When a neutral Si-site vacancy (site 4 of 5) in trigonal MoSi5C6 in No. 156 (supercell of 48 atoms) is calculated with DFT (r2SCAN), the density of states within about 0.4 eV of the Fermi level is 0.206 states/eV per atom.

We ran DFT (PBEsol) on S-site As in tetragonal Mn2GeS4 in No. 141 (substituted fraction x = 1/16) and found that its density of states within about 0.4 eV of the Fermi level is 0.656 states/eV per atom, its spin polarisation near the Fermi level is -42.87 %, its net spin moment of the cell is 15.11 μB and its largest spin moment on one atom is 2.016 μB.

We ran DFT (r2SCAN) on a neutral Al vacancy (site 5 of 5) in InAl5N4P2 in Cm (36-atom cell) and found that its density of states within about 0.4 eV of the Fermi level is 0.146 states/eV per atom.

When cubic Pt7Sc in No. 225 is calculated with rev-vdW-DF2, the density of states within about 0.4 eV of the Fermi level is 0.961 states/eV per atom.

We ran rVV10+U on cubic CuPdSc2 in No. 225 and found that its density of states within about 0.4 eV of the Fermi level is 0.819 states/eV per atom.

We ran DFT (PBEsol) on a neutral Sn-site vacancy (site 1 of 4) in monoclinic Sn4GeSi9 in No. 8 (supercell of 42 atoms) (remark: doubtful: it relaxed to a cell whose proportions differ from the given one's by over 8%) and found that its density of states within about 0.4 eV of the Fermi level is 0.168 states/eV per atom.

When orthorhombic SnNi6Rh8Ge in No. 65 is calculated with BEEF-vdW, the density of states within about 0.4 eV of the Fermi level is 1.372 states/eV per atom, the spin polarisation near the Fermi level is -6.90 % and the largest spin moment on one atom is 0.535 μB.

When monoclinic GaNb6Ti2B7 in No. 8 (long dopant–dopant distance) is calculated with r2SCAN-L, the density of states within about 0.4 eV of the Fermi level is 0.309 states/eV per atom.

We ran PBEsol+SOC on Cs2RuCl4Br2 in I4/mmm and found that its density of states within about 0.4 eV of the Fermi level is 0.455 states/eV per atom, its largest spin moment on one atom is 1.365 μB and its largest orbital moment on one atom, in size is 0.242 μB.

When Mo-site vanadium in hexagonal Al5Mo in No. 182 (substituted fraction x = 1/6) is calculated with rVV10, the density of states within about 0.4 eV of the Fermi level is 0.233 states/eV per atom.

When B-site Cl (site 2 of 2) in rhombohedral MoB2 (substituted fraction x = 1/16) is calculated with OFR2, the density of states within about 0.4 eV of the Fermi level is 0.290 states/eV per atom.

When triclinic Bi2AuF12 in No. 2 is calculated with HSE06+D3(BJ), the density of states within about 0.4 eV of the Fermi level is 0.157 states/eV per atom.

When tetragonal Hf3Te2 in No. 139 is calculated with SOGGA11, the density of states within about 0.4 eV of the Fermi level is 0.560 states/eV per atom.

When vanadium-site Mn (site 1 of 2) in orthorhombic MoNbV2Te8 in No. 25 (substituted fraction x = 1/4) is calculated with rVV10 (remark: doubtful: two programs disagree under rVV10), the density of states within about 0.4 eV of the Fermi level is 0.587 states/eV per atom, the spin polarisation near the Fermi level is 15.78 % and the net spin moment of the cell is 0.403 μB.

When orthorhombic AlRhIrTi in No. 44 is calculated with DFT (r2SCAN), the density of states within about 0.4 eV of the Fermi level is 0.306 states/eV per atom, the shear modulus (Hill average) is 119.1 GPa, the Young's modulus (Hill average) is 305.3 GPa, the Poisson's ratio (Hill average) is 0.281, the longitudinal speed of sound in a polycrystal is 6.002 km/s and the transverse speed of sound in a polycrystal is 3.310 km/s.

We ran DFT (r2SCAN) on Ga substituting for Ge in MnGe2 in I4/mcm (1 in 16) and found that its density of states within about 0.4 eV of the Fermi level is 0.419 states/eV per atom, its spin polarisation near the Fermi level is -21.17 %, its net spin moment of the cell is 16.19 μB and its largest spin moment on one atom is 2.329 μB.